[r2SCAN] Cd6S5Se in P31m, no. 157 (remark: without LO-TO splitting): highest phonon wavenumber at q = 0 (without LO–TO splitting) = 289 cm^-1
[PBEsol] Cs3KAu2AsP in Pm, no. 6: V/N = 32.9 Å³ per atom